Simulation summary

Calculations on detachment of NO from surface-bound Co(NO), with both NO and Co staying adsorbed, on Co(0001) with harmonic transition-state theory on r²SCAN+rVV10//rev-vdW-DF2 (remark: the same calculation in rev-vdW-DF2 missed its lab check on barriers) yield a base-10 logarithm of the per-site reverse rate constant in s⁻¹ at 300 °C and unit coverages of 11.4.
Calculations on the bimolecular step Ta(CH3CH(CH2)CH3)(CH3)3Cl_ads + H_ads → Ta(CH3)3Cl_ads + CH3CH(CH3)CH3_ads on the Al-terminated Al3Ta(110) slab with harmonic transition-state theory on RPBE//rev-vdW-DF2 yield a base-10 logarithm of the per-site reverse rate constant in s⁻¹ at 300 °C and unit coverages of -11.8.